DFT results

r2SCAN run on hR24-WB3 finished: cell volume per atom = 9.1 A^3/atom